rev-vdW-DF2//r²SCAN+rVV10 run on initially clean m-HfO₂(1̄11) after O → 2 F exchange at 0.8 O sites per nm², 1.31 nm² cell finished: vacuum-level shift ΔE_vac from the unmodified surface, with the slab-interior potential as reference = 0.05 eV
HSE06//r²SCAN+rVV10 run on Si₀.₅Ge₀.₅(100)-(2×1), one H per dimer atom, with 1.6 HCl nm⁻² adsorbed, 1.23 nm² cell (remark: a rebuilt layer, which a real surface needn't reach; one random arrangement of the alloy; r2SCAN+rVV10 missed its lab check on level shifts) finished: vacuum-level shift ΔE_vac from the unmodified surface, with the slab-interior potential as reference = 0.39 eV
r²SCAN+rVV10 run on hydroxylated anatase TiO₂(001) at 4.7 terminal OH per 100 Å² after adsorbing 4.7 HCl per 100 Å², 1.28 nm² cell finished: vacuum-level shift ΔE_vac from the unmodified surface, with the slab-interior potential as reference = 0.59 eV
r²SCAN+rVV10 run on initially clean α-Al₂O₃(0001) surface after adsorption of 2.9 HBr molecules per nm², 1.37 nm² cell finished: vacuum-level shift ΔE_vac from the unmodified surface, with the slab-interior potential as reference = 1.98 eV
rev-vdW-DF2//r²SCAN+rVV10 run on initially bare amorphous InGaZnO4, after adsorbing 6.0 HCl per nm², 1.16 nm² cell (remark: a rebuilt layer, which a real surface needn't reach; one patch of a glass that a learned potential made) finished: vacuum-level shift ΔE_vac from the unmodified surface, with the slab-interior potential as reference = 0.27 eV
rev-vdW-DF2//r²SCAN+rVV10 run on initially unpassivated InP(110) with hydrogen adsorbed to an areal density of 12.2 atoms/nm², 1.47 nm² cell (remark: a rebuilt layer, which a real surface needn't reach; r2SCAN+rVV10 missed its lab check on level shifts) finished: vacuum-level shift ΔE_vac from the unmodified surface, with the slab-interior potential as reference = -0.45 eV
rev-vdW-DF2//r²SCAN+rVV10 run on rearranged fluorinated β-Ga₂O₃(010) (terminal F and μ-F) + 2.9 adsorbed HF/nm², 1.37 nm² cell (remark: a rebuilt layer, which a real surface needn't reach) finished: vacuum-level shift ΔE_vac from the unmodified surface, with the slab-interior potential as reference = -1.07 eV
r²SCAN+rVV10 run on initially unpassivated, dimerized germanium (100) in the buckled p(2×2) structure, after taking up 3.1 HCl per nm² by adsorption, 1.28 nm² cell (remark: this method missed its lab check on level shifts) finished: vacuum-level shift ΔE_vac from the unmodified surface, with the slab-interior potential as reference = 0.84 eV
HSE06//r²SCAN+rVV10 run on (111)-oriented bixbyite-phase In₂O₃ with HCl adsorbed on its previously bare surface at an areal density of 10.1 nm⁻², 1.78 nm² cell (remark: a rebuilt layer, which a real surface needn't reach) finished: vacuum-level shift ΔE_vac from the unmodified surface, with the slab-interior potential as reference = 2.20 eV
rev-vdW-DF2//r²SCAN+rVV10 run on initially unpassivated AlN(101̄0) with hydrogen adsorbed to an areal density of 2.2 atoms/nm², 0.93 nm² cell finished: vacuum-level shift ΔE_vac from the unmodified surface, with the slab-interior potential as reference = 0.20 eV
HSE06//r²SCAN+rVV10 run on rearranged OH-bearing amorphous SiO₂ surface at an adsorbed HF coverage of 1.4 nm⁻², 1.45 nm² cell (remark: a rebuilt layer, which a real surface needn't reach; one patch of a glass that a learned potential made) finished: vacuum-level shift ΔE_vac from the unmodified surface, with the slab-interior potential as reference = 0.24 eV
rev-vdW-DF2//r²SCAN+rVV10 run on HF/hydroxylated m-ZrO₂(1̄11), θ(HF) = 4.5 nm⁻², bridging OH before adsorption 4.5 nm⁻², 1.33 nm² cell (remark: a rebuilt layer, which a real surface needn't reach) finished: vacuum-level shift ΔE_vac from the unmodified surface, with the slab-interior potential as reference = 0.58 eV
HSE06//r²SCAN+rVV10 run on Si(100)-(2×1), with one H on each dimer atom, after replacing 6.8 H per nm² by Cl, 1.18 nm² cell (remark: r2SCAN+rVV10 missed its lab check on level shifts) finished: vacuum-level shift ΔE_vac from the unmodified surface, with the slab-interior potential as reference = 1.16 eV
HSE06//r²SCAN+rVV10 run on reorganized amorphous Si₃N₄ surface with NH₂ and NH terminations after HCl adsorption to a coverage of 0.9 nm⁻², 1.16 nm² cell (remark: a rebuilt layer, which a real surface needn't reach; one patch of a glass that a learned potential made) finished: vacuum-level shift ΔE_vac from the unmodified surface, with the slab-interior potential as reference = -0.03 eV
HSE06//r²SCAN+rVV10 run on GaN(0001), with OH on three in four of the top Ga atoms and H2O on the rest, after replacing 1.0 OH per nm² by Br, 1.05 nm² cell (remark: the polar slab has an unscreened field; the starting surface has a lower form) finished: vacuum-level shift ΔE_vac from the unmodified surface, with the slab-interior potential as reference = 0.11 eV
HSE06//r²SCAN+rVV10 run on originally adsorbate-free diamond(100) with rows of non-buckled dimers in 2×1 order, with 19.8 F nm⁻² added by adsorption, 1.01 nm² cell (remark: a rebuilt layer, which a real surface needn't reach; r2SCAN+rVV10 missed its lab check on level shifts; r2SCAN+rVV10's magnetism here may be an artefact; this coverage is unstable against its neighbours, or a lower structure was missed) finished: vacuum-level shift ΔE_vac from the unmodified surface, with the slab-interior potential as reference = 1.63 eV